Calculations on an In atom (neighbours O at 2.13, 2.13, 2.14 and 2.16 Å; H at 1.78 Å; nearest metal Zn at 2.99 Å; 1.78 Å from the defect) at an O vacancy holding two H (charge 0; as two H on metals; the missing O was bonded to 1 In, 1 Ga and 1 Zn; nearest metals Ga at 1.9 Å, Zn at 2.3 Å, In at 2.5 Å, Ga at 2.8 Å and Ga at 3.1 Å) in non-crystalline InGaZnO4 with DFT-r2SCAN (remark: such values missed their lab check, which had only other elements; a learned potential made the glass; includes a lasting rearrangement of the glass) yield a quadrupole coupling C_Q of ¹¹⁵In of 272 MHz and a field-gradient asymmetry η of 0.69. Calculations on a Ga atom (bonded to 4 O; 3.10 Å from the defect) at an O vacancy holding two H (charge +2; as one H on metal and a hydroxyl; the missing O was bonded to 3 Ga; nearest metals Ga at 1.8 Å, Ga at 1.8 Å, Ga at 2.6 Å, Ga at 3.1 Å and Ga at 3.5 Å) in non-crystalline Ga2O3 with LAK on r²SCAN geometries (remark: such values missed their lab check; a learned potential made the glass) yield a quadrupole coupling C_Q of ⁷¹Ga of -13.3 MHz. Calculations on the gas-phase reaction CoCp(CO) + cyclo[NHSiH2NHSiH2] → CoH(cyclo[NSiH2NHSiH2])Cp(CO) (second reactant: a molecular model of a silazane ring of two Si; surface modeled: silicon nitride) with ωB97M-V//ωB97X-D3(BJ) (remark: not checked against measurements; a structure keeps a stray imaginary mode) yield an activation enthalpy at 298 K (from separated reactants, singlet path) of 81.9 kJ/mol. Calculations on the band of the symmetric C-H stretch of CH3 bonded to N (2 modes per cell) at the reacting site after the step O-Hf(C5H5)(NMe2)2* → O-HfH(C5H5)(NMe2)* + MeN=CH2 (earlier: HfCp(NMe2)3 binds at O-H and loses NMe2 as HNMe2) on α-cristobalite SiO2(101) slab bearing 4.9 single silanols (≡Si-OH) per square nanometer of surface (1.6 nm² supercell) with r²SCAN+rVV10 (remark: such values missed their lab check in r2SCAN+rVV10; the product may have lower forms) yield a harmonic wavenumber (intensity-weighted mean) of 2960 cm-1, an anharmonic wavenumber (Morse estimate) of 2827 cm-1 and a harmonic wavenumber with D in place of H of 2126 cm-1. With HSE06 on r²SCAN+rVV10 geometries, we obtain for Mg-substituted m-phase HfO2 (P21/c) with a Mg cation fraction of 3.12% and a compensating O-vacancy fraction of 1.56% (coherent with the (111) plane of the polar phase at 0% biaxial strain, in its own most stable orientation, one SQS supercell (Hf31MgO63)) (remark: not checked against measurements; the monoclinic phase is strongly distorted) an energy relative to the polar Pca21 film of 9.7 meV per formula unit. Calculations on the metathesis reaction Ti(CH3)Cl3 + BH3 → TiHCl3 + BH2CH3 in the gas phase with r²SCAN-D4//ωB97X-D3(BJ) (remark: not checked against measurements) yield a reaction enthalpy at 298 K of 7.6 kJ/mol. Calculations on the reaction O-H* + Hf(OiPr)4 → O-Hf(OiPr)3* + iPrOH (Hf(OiPr)4 = tetraisopropoxohafnium) on amorphous Al2O3 with 7.2 OH/nm² (lateral cell area 2.22 nm², under 10 Pa of gas) with transition-state theory on ωB97M-V//r²SCAN+rVV10 (remark: r2SCAN+rVV10 missed its lab check on sticking probabilities; a higher saddle may lie on the way; an upper limit; no saddle was found; one patch of a glass that a learned potential made; the slab has a lower form) yield a log10 of the reaction probability per collision (250 °C) of 0.0. With r²SCAN-D4//ωB97X-D3(BJ), we obtain for the pre-reactive complex for gas-phase ligand exchange between AlH(CH3)2 and Al(C2H5)3 to form AlH(C2H5)(CH3) and Al(C2H5)2(CH3) (S = 0) (remark: not checked against measurements) an enthalpy at 298 K relative to the separated reactants of -127.9 kJ/mol. With RPBE on rescaled rev-vdW-DF2 geometries, we obtain for Si in place of one Cu atom in the top plane of the Cu(100) surface (remark: the same calculation in rev-vdW-DF2 missed its lab check on pure metals) a substitution energy (Si taken from solid Si, Cu returned to solid Cu) of -0.33 eV and a segregation energy (from the like site 5.4 Å deep, negative if this site is favored) of -0.08 eV. With DFT-HSE06, we obtain for N on O's site with added H near the interface of amorphous SiO2 on amorphous InGaZnO4 (model 2) (1.5 Å into the amorphous InGaZnO4 from interface 1) (remark: one site in one model; a metastable level; the passivant doesn't stay bonded at the defect; a nearby site is lower; a lower state of another sort isn't counted; includes a wider rearrangement of the stack; an unsure charge correction; its depth differs with its charge; this method missed its lab check) a transition level above valence band of amorphous InGaZnO4 (+4/+3) of 1.52 eV. Calculations on a C interstitial (C_i) in wurtzite AlN (charge +1, spin 1/2, about Cs symmetry, nucleus: Al with 4 N at 1.86 to 1.90 Å, 4.46 Å from the atom with the most spin, mean of 2 alike) with DFT-HSE06 (remark: the isotropic part lacks core polarization) yield a principal ²⁷Al hyperfine value (smallest in size) of 5.64 MHz, a principal ²⁷Al hyperfine value (middle in size) of 5.80 MHz and a principal ²⁷Al hyperfine value (largest in size) of 7.30 MHz. Calculations on Mg on Al's site in a stack of amorphous Al2O3 between Mo(110) electrodes (2.9 Å from the electrode's outer plane at interface 1, at a site bonded to 4 O, 8.9×10¹³ per cm²) with DFT-r2SCAN (remark: one site in one model; includes another atom's leaving its site) yield a number of Bader electrons that the electrode gains from the defect of -0.49, a length of the Mg atom's shortest bond, to O of 1.96 Å and a Bader charge of the Mg atom of 1.76 e. Calculations on the Frank partial of interstitial type in GaP in F-43m (Burgers vector 1/3⟨111⟩, line along ⟨110⟩, fault plane (111), lowest core structure found, dipole array with cores 19 Å apart) with HSE06 on r²SCAN geometries (remark: not checked against measurements; the cell has little or no gap, so it may not be converged; a split core, whose energy depends on the cell) yield a line energy (core, elastic and stacking fault parts, mean of the Ga and P cores) of 1.088 eV/Å. Calculations on the gas-phase reaction ScCp2Cl → ScCp2 + Cl with a collision-limit estimate on CCSD(T)//PBE0-D3(BJ) with Lindemann falloff (remark: not checked against measurements) yield a log10 of an upper bound on the rate constant in s⁻¹ (300 °C, in 100 Pa of N2) of -27.5. Calculations on V3B2 in P4/mbm with DFT-r2SCAN yield a lattice constant a of 5.701 Å and a lattice constant c of 3.005 Å. In experiments on it, a = 5.745, c = 3.032 Å (D5a, tetragonal). Calculations on 4H-SiC (P63mc) with N on 2.08% of the Si sites (1.0×10²¹ cm⁻³) (periodic array of neutral dopants, site beside 4 C (hexagonal), at the undoped r2SCAN lattice, site symmetry 3m, no spin-orbit coupling) with HSE06 on r²SCAN geometries (remark: not checked against measurements; another form is close in energy, and other methods may prefer it) yield a computed mean energy of the second-lowest minority-spin impurity band in the gap (above the valence band edge) of 2.85 eV, a computed bottom of the second-lowest minority-spin impurity band in the gap (above the valence band edge) of 2.84 eV, a computed top of the second-lowest minority-spin impurity band in the gap (above the valence band edge) of 2.90 eV, a filling of the second-lowest minority-spin impurity band in the gap of 0.0 %, a share on N of the second-lowest minority-spin impurity band in the gap of 27 % and a share on N's neighbors of the second-lowest minority-spin impurity band in the gap of 32 %. Calculations on CO on O-precovered Rh(111) (7.9 O/nm²) (1.01 nm² surface supercell) with rev-vdW-DF2 (remark: this method missed its lab check on clean surfaces; the layer rearranges into a higher form than its reference, and a lower one may exist; the search may have missed a lower arrangement of the layer) yield an adsorption energy (negative if bound) of -1.38 eV and a change in adsorption energy from the clean surface (positive if weaker) of 0.72 eV. With r²SCAN+rVV10 with PBEsol's Born charges and ε∞, we obtain for Al-substituted rutile TiO2 (8-f.u. supercell, 2 Al_Ti, 1 oxygen vacancy) (film orientation: (001), biaxial strain: +2%, space group: Cm, configuration: lowest in energy found, axes: ideal rutile with a ≤ b, conditions: single domain, 0 K, fixed strain) (remark: this method missed its lab check; undoped rutile TiO2 comes out much too soft) a mean static permittivity of 43.6, a static permittivity normal to the film of 74.0, a static permittivity along a of 28.4, a static permittivity along b of 28.4 and a static permittivity along c of 74.0. Calculations on the reaction Ru(cymene)(chd)* → Ru(cyclo[C(CH(CH3)2)CHCHC(CH2)CHCH])(chd)* + H* on Ru(0001) precovered with 10.1 H per nm² (1.59 nm² cell, chd: 1,3-cyclohexadiene, cymene: p-cymene) with harmonic transition-state theory on RPBE//rev-vdW-DF2 (remark: the search may have missed a lower arrangement of the layer; any barrier to entering the layer is left out; may be too fast, as any rise to the separated fragments isn't counted) yield a log10 of the reaction probability per collision from the gas (300 °C, if the layer doesn't block it) of -20.7. Calculations on ZnO (P63mc) with Se on 6.25% of the O sites (2.6×10²¹ cm⁻³) (periodic array of neutral dopants, at the undoped r2SCAN lattice) with DFT-r2SCAN (remark: not checked against measurements) yield a mean linear lattice strain if the cell were freed of 1.424 %, a lattice strain along c if the cell were freed of 1.660 %, a lattice strain perpendicular to c if the cell were freed of 1.307 %, a linear lattice strain per dopant density of 5.38 Å³ and a computed change in the band gap from the dopants' lattice strain alone of -0.068 eV. Calculations on a surface O atom (bonded to 3 Sn; 2.0 Å below the surface's top heavy atom; one of 12 alike) of fluorinated rutile SnO2(110) slab with 4.7 singly coordinated and 4.7 bridge-bonded F atoms per nm² of surface with HSE06 ΔSCF on r²SCAN+rVV10 geometries (remark: its lab check passed, but had no case like this) yield a core-level O 1s binding energy (from the vacuum level, calibrated to one measured line) of 538.82 eV and a core-level O 1s binding-energy shift (relative to the substrate's own line) of 0.07 eV. Calculations on Cl at the O position (ClO) in baddeleyite (ZrO2) (ground-state structure at each charge state q) with DFT-HSE06 (remark: the supercell may bias an open shell's anisotropy; not checked against measurements) yield a change in formation energy at a hydrostatic volume change of -1.5% (charge 0) of 98 meV, a change in formation energy at a hydrostatic volume change of +1.5% (charge 0) of -133 meV, a change in formation energy at -2% biaxial strain in the (001) plane (charge 0) of 522 meV, a change in formation energy at +2% biaxial strain in the (001) plane (charge 0) of -453 meV, a change in formation energy at -1% strain under uniaxial stress along [100] (charge 0) of 19 meV and a change in formation energy at +1% strain under uniaxial stress along [100] (charge 0) of -28 meV. Calculations on a Zn atom (bonded to 4 O; 2.66 Å from the defect) at an O vacancy holding two H (charge +2; as one H on metal and a hydroxyl; the missing O was bonded to 3 In and 1 Ga; nearest metals Ga at 1.8 Å, In at 2.3 Å, In at 2.3 Å, In at 2.3 Å and In at 3.5 Å) in amorphous In-Ga-Zn-O (In:Ga:Zn = 5:1:3) with DFT-r2SCAN (remark: not checked against measurements; a learned potential made the glass; without the cell's charged background, about 0.2 eV higher per unit of positive charge; with the core hole its sign may differ) yield an initial-state Zn 1s binding-energy shift (relative to its element's mean in the defect-free film) of 0.50 eV and an initial-state Zn 1s binding-energy shift (relative to the same atom without the defect) of 0.23 eV. Calculations on w-GaN with 50% Sc on the cation sublattice, ordered as complete columns parallel to c (unstrained Ga24Sc24N48 supercell) with DFT-HSE06 (remark: not checked against measurements) yield an electromechanical coupling kt² of 17.4 %. Calculations on polar orthorhombic (Pca21) Hf0.5Zr0.5O2 with Ge on 6.25% of the cation sites ((001) film, ε_xx = ε_yy = -1%, single SQS cell (Hf15Zr15Ge2O64)) with DFT-PBEsol (remark: not checked against measurements) yield a lattice constant a of 5.214 Å, a lattice constant b of 4.964 Å and a lattice constant c of 5.077 Å. Calculations on GaN (wurtzite) (stress-free, single domain) with DFT (LDA) (remark: not checked against measurements) yield a piezoelectric constant e33 of 0.81 C/m², a piezoelectric constant e31 of -0.47 C/m², a piezoelectric constant e15 of -0.32 C/m² and a piezoelectric constant e31,f of a clamped film of -0.66 C/m². Calculations on the reaction Ta((CH3)3CN)(N(CH3)2)(NH3)* → Ta((CH3)3CN)(N(CH3)2)* + NH3* on N-terminated ε-TaN(10-11) with harmonic transition-state theory on RPBE//rev-vdW-DF2 yield a log10 of the forward rate constant in s⁻¹ (200 °C) of 8.7, a log10 of the forward rate constant in s⁻¹ (300 °C) of 9.6, a log10 of the forward rate constant in s⁻¹ (400 °C) of 10.3 and a log10 of the backward rate constant in s⁻¹ (300 °C, per site at unit coverages) of 4.1. Calculations on Si-Si bond cleavage in Si(SiH3)2F-SiH3 (a cluster model of silicon) by OH⁻ in aqueous solution (1 M etchant, 3 more waters treated explicitly, associative channel, distinct from the lowest-lying path found) with LC-ωPBE-D3(BJ)/SMD//B3LYP-D4 (remark: this method missed its lab check) yield a Gibbs energy barrier at 25 °C (largest rise from the reactants or any minimum reached first) of 43.7 kJ/mol. With r²SCAN+rVV10, we obtain for the ligand transfer F* + GaCl3 → Cl* + GaFCl2, which hands Cl to a top Al atom (originally bonded to 5 F) on α-AlF3(01-12) at the pentacoordinated surface site (surface unit cell of 1.92 nm²) (remark: this method missed its lab check on barriers; no saddle was found; the ligand ends on another atom) an activation barrier (from the adsorbed state) of 2.62 eV. Calculations on the aqueous cleavage of the Si-O bond of SiH(OSiH3)2-OSiH3 (a cluster model of hydrogen silsesquioxane) by water (helped by H3PO4) (plus 3 explicit H2O, etchant conc. 1 M, proceeding associatively) with LC-ωPBE-D3(BJ)/SMD//B3LYP-D4 (remark: this method missed its lab check) yield a Gibbs energy of the reactant complex relative to the separated reactants (25 °C) of 25.5 kJ/mol, a Gibbs energy of the first transition state relative to the separated reactants (Si-O forms, 25 °C) of 70.6 kJ/mol, a Gibbs energy of the intermediate relative to the separated reactants (adduct, 25 °C) of 67.4 kJ/mol, a Gibbs energy of the second transition state relative to the separated reactants (Si-O breaks and 2 H transfers, 25 °C) of 74.3 kJ/mol and a Gibbs energy of the product complex relative to the separated reactants (25 °C) of 28.6 kJ/mol. With HISS, we obtain for an O vacancy with added 2 F near the interface of Al2O3 on Al0.25Ga0.75N(0001) (1.1 Å into the amorphous Al2O3 from interface 2, the N face, (000-1), of Al0.25Ga0.75N against Al2O3) (remark: one site in one model; the defect moves or rebonds away from this site; not checked against measurements) a binding energy (positive if bound) relative to 2 free F atoms (charge 0 before and after) of 10.81 eV, a binding energy (positive if bound) relative to 2 free F atoms (Fermi level at mid-gap of Al0.25Ga0.75N) of 10.81 eV and a binding energy (positive if bound) relative to 2 free F atoms (Fermi level at the CBM of Al0.25Ga0.75N) of 10.71 eV. Calculations on [GeCl4(H2O)] (solvent: water) (trigonal-bipyramidal coordination, total spin 0) with B3LYP-D4/C-PCM with 12 explicit outer waters (remark: a species often fell apart among outer waters) yield a mean bond length from Ge to Cl of 2.220 Å, a mean bond length from Ge to water of 1.984 Å, a number of hydrogen bonds donated to the outer waters of 2 and a number of hydrogen bonds accepted from the outer waters of 1.